Simulation summary

Formula & Symmetry & Case & Method & Theoretical energy band gap [eV] & observed \\
\hline
LaSSeY & R3m, No. 160 & (11-20) surface plane, slab thickness = 4.0 Å & r²SCAN+SOC & 0.00 & - \\
TaCrN & P31m & (10-10) surface, 4.4 Å film & HISS & 0.00 & - \\
In3O14ScSi4 & R-3m, No. 166 & - & DFT-HSE06 & 4.22 & - \\
CoFeNi3 & Cmcm, No. 63 & - & HISS & 0.00 & - \\
GeNi2Zn2 & - & (10-10)-oriented film, approximately 14 Å thick, indexed in the ordered unit cell, with Pt on the outermost Ni sites & DFT-r2SCAN & 0.00 & - \\
Ge2P3SbZn2 & C2, No. 5 & - & DFT-HSE06 & 1.45 & - \\
Al2Ni2Y & I4/mmm, No. 139 & (1 0 0) surface plane, slab thickness = 3.9 Å & HSE12s+SOC & 0.00 & - \\
BeZnS2 & - & (010) film, about 7 Å thick ({110} on the underlying cubic axes), with Te for the outermost S & DFT-PBEsol & 1.92 & - \\
Ir2Ti3Zr3 & R32, No. 155 & - & DFT-PBEsol & 0.00 & - \\
Al3RhSn2Y3 & P-62m, No. 189 & - & PBEsol+DMFT & 0.00 & - \\
HfIn2Ir2PdTi2Zn & Amm2, No. 38 & - & DFT-r2SCAN & 0.00 & - \\
Nb5Pd4Au & P4/mmm & (110) surface, 3.9 Å film & DFT-HSE06 & 0.00 & - \\
antifluorite Mg2Si & - & (1 1 1) surface plane, slab thickness = 11.0 Å & HSE06@PBE & 1.00 & bulk Mg2Si (antifluorite, Fm-3m): band gap 0.77 eV (0 K) \\
Al2AsP & Pca2_1, No. 29 & (1 0 0) surface plane, slab thickness = 13.6 Å & DFT-HSE06 & 1.91 & - \\
ZrTiPd2 & P4/mmm & (110) surface, 13.0 Å film & HSEsol & 0.00 & - \\
Ga2Ge2O7 & C2/m, No. 12 & (0 1 0) surface plane, slab thickness = 4.3 Å & DFT-HSE06 & 3.78 & - \\